First-principles data

1. Y$_{4}$CS$_{3}$ (I4/mmm), (100) surface, 5.4 Å slab: r2SCAN+D3(BJ) density of states within about 0.2 eV of the Fermi energy 0.374 states/eV per atom
2. NiCuTe (F$\bar{4}$3m), (110) surface, 8.2 Å slab: LDA density of states within about 0.2 eV of the Fermi energy 0.535 states/eV per atom
3. BaHfP$_{2}$ (R$\bar{3}$m), (11$\bar{2}$0) surface, 9.7 Å slab: GGA-PBEsol density of states within about 0.2 eV of the Fermi energy 0.290 states/eV per atom
4. TaMo$_{3}$ (C2/m), (100) surface, 6.3 Å slab: r²SCAN density of states within about 0.2 eV of the Fermi energy 0.918 states/eV per atom
5. Y$_{3}$Te$_{2}$Se (I4/mmm), (001) surface, 9.1 Å slab: r2SCAN+SOC density of states within about 0.2 eV of the Fermi energy 0.382 states/eV per atom
6. ScZr4N5 (I4/m), (110) surface, 5.1 Å film: LDA density of states within about 0.2 eV of the Fermi energy 0.286 states/eV per atom
7. Ca$_{2}$YGa$_{6}$ (P6/mmm), (10$\bar{1}$0) surface, 19.0 Å slab: HSE12s density of states within about 0.2 eV of the Fermi energy 0.406 states/eV per atom
8. Zr3W3N4 (C2), (100) surface, 3.9 Å film: r2SCAN+SOC density of states within about 0.2 eV of the Fermi energy 0.513 states/eV per atom
9. ordered Hf$_{0.5}$Ti$_{1.5}$P (I4mm), (100) surface, 3.6 Å slab: SCAN+rVV10 density of states within about 0.2 eV of the Fermi energy 1.169 states/eV per atom
10. Mg3Zn2 (Immm), (100) surface, 4.4 Å film: r2SCAN+D3(BJ) (remark: doubtful) density of states within about 0.2 eV of the Fermi energy 0.407 states/eV per atom
11. rhombohedral LaNiO$_{3}$: GGA-PBEsol density of states within about 0.2 eV of the Fermi energy 0.390 states/eV per atom
12. Au2Bi3 (P63/mmc), (0001) surface, 20.0 Å film: r2SCAN+SOC density of states within about 0.2 eV of the Fermi energy 0.521 states/eV per atom
13. TiZn6 (R-3m): GGA-PBEsol density of states within about 0.2 eV of the Fermi energy 0.464 states/eV per atom, G$_{VRH}$ 42.47 GPa, aggregate Young's modulus Y (VRH) 111.0 GPa, stiffness matrix element C11 187.8 GPa, stiffness matrix element C12 61.91 GPa, stiffness matrix element C13 50.18 GPa
14. Ru2Si, (010) film, about 8 Å thick, with W for the outermost Ru: vdW-DF2 density of states within about 0.2 eV of the Fermi energy 0.830 states/eV per atom
15. Zr$_{2}$Al$_{3}$ (Fdd2), (100) surface, 11.9 Å slab: r²SCAN density of states within about 0.2 eV of the Fermi energy 0.601 states/eV per atom
16. Ni$_{5}$Ga$_{6}$ (Immm), (001) surface, 5.9 Å slab: vdW-DF-C09 density of states within about 0.2 eV of the Fermi energy 0.579 states/eV per atom